Computed values

PBEsol on r2SCAN+rVV10 geometries predicts that an isolated slab with 6 metal-atom layers built from bulk P21/c Hf0.5Zr0.5O2 in the (-111) orientation (Hf/Zr alternating planes, non-passivated, 1 Ba_Hf and 1 V_O in each 44 Å² cell, dopants placed in the second cation layer) (remark: not checked against measurements) has a doping energy per Ba atom, rock-salt BaO source and m-HfO2 sink of 1.444 eV per Ba and a doping-induced shift of the dopant-side vacuum level relative to the far-side vacuum level of -0.55 eV. one-shot HSE06 on r2SCAN+rVV10 orbitals and geometries gives a freestanding MgO thin film with (100) surfaces and 7 cation layers derived from the Fm-3m rocksalt structure (unpassivated slab, 3×3 in-plane supercell, 1 Ba in place of Mg per 79 Å², dopants in the outermost cation plane) (remark: not checked against measurements) a solution energy (taking up rock-salt BaO and giving off rock-salt MgO) of -0.034 eV per Ba. one-shot HSE06 on r2SCAN+rVV10 orbitals and geometries predicts that an isolated slab with 6 metal-atom layers built from bulk P21/c HfO2 in the (001) orientation (2×1 cell, bare, 1 Ba_Hf + 1 V_O per 53 Å² cell, dopants in the second cation layer) (remark: not checked against measurements) has a doping energy per Ba atom, rock-salt BaO source and m-HfO2 sink of 0.815 eV per Ba. r2SCAN on r2SCAN+rVV10 geometries predicts that a free-standing (100) film of 6 cation layers cut from polar orthorhombic (Pca21) ZrO2 (polar axis c, 1×2 cell, bare, doped with 1 Ba for Zr and 1 O vacancy per 51 Å² cell, dopants in the outermost cation layer) (remark: not checked against measurements; the doped film is only metastable) has a doping energy per Ba atom, rock-salt BaO source and m-ZrO2 sink of -1.079 eV per Ba and a doping-induced shift of the dopant-side vacuum level relative to the far-side vacuum level of -1.75 eV.